compound & space group & method & formation energy per atom [eV atom⁻¹] \\
\hline
ordered SnSe$_{0.75}$S$_{0.25}$ & Pm & r2SCAN+rVV10 & -0.49 \\